Simulation summary

At the PET-OMat-S (machine-learned potential) level, VTiCN in P2/m shows a ΔH<sub>f</sub> of -1.05 eV/atom.
At the HSE06 level, ScB<sub>3</sub>As<sub>4</sub> in P-4m2 shows a ΔH<sub>f</sub> of -0.12 eV/atom.
At the LDA level, NaAgCdSiTe4 in I-4 (remark: doubtful: it includes the strain energy of another functional's geometry) shows a ΔH<sub>f</sub> of -0.25 eV/atom.
At the RPA@r2SCAN level, CaPdH<sub>6</sub> in R-3m shows a ΔH<sub>f</sub> of -0.16 eV/atom.
At the r²SCAN level, In<sub>2</sub>Ga<sub>2</sub>AlAs<sub>5</sub> in Imm2 shows a ΔH<sub>f</sub> of -0.45 eV/atom.
According to PBEsol, δ-AuSn has a ΔH<sub>f</sub> of -0.21 eV/atom. As measured, AuSn (P63/mmc) has a formation enthalpy of -31 kJ/mol (nickel arsenide structure).
At the PBEsol level, Zr<sub>6</sub>Si<sub>2</sub>Al in P-62m shows a ΔH<sub>f</sub> of -0.57 eV/atom.
At the HSE06 level, KLa<sub>2</sub>TaS<sub>4</sub>O<sub>2</sub> in P-1 (remark: doubtful: it includes the strain energy of another functional's geometry) shows a ΔH<sub>f</sub> of -2.29 eV/atom.
At the r²SCAN level, MgAu<sub>2</sub>ZnAl in P3m1 shows a ΔH<sub>f</sub> of -0.43 eV/atom.
At the optPBE-vdW level, Ta<sub>2</sub>W<sub>4</sub>Nb in R-3m shows a ΔH<sub>f</sub> of -0.08 eV/atom.
At the rev-vdW-DF2 level, Ta2RuAl3 in P63/mmc (remark: doubtful: it includes the strain energy of another functional's geometry) shows a ΔH<sub>f</sub> of -0.41 eV/atom.
At the PBEsol level, K<sub>3</sub>Sc<sub>2</sub>AlSb<sub>3</sub>H<sub>3</sub> in R3 shows a ΔH<sub>f</sub> of -0.39 eV/atom.
At the r²SCAN level, GaAl4As3P2 in R3m shows a ΔH<sub>f</sub> of -0.63 eV/atom.
At the r²SCAN level, CuAl<sub>4</sub>Si in I4<sub>1</sub>/amd shows a ΔH<sub>f</sub> of -0.04 eV/atom.
According to r2SCAN+D3(BJ), PtNbSe4 in P2/m has a ΔH<sub>f</sub> of -0.56 eV/atom.
At the r²SCAN level, SiC<sub>2</sub>P<sub>4</sub> in Pn-3m shows a ΔH<sub>f</sub> of 1.54 eV/atom.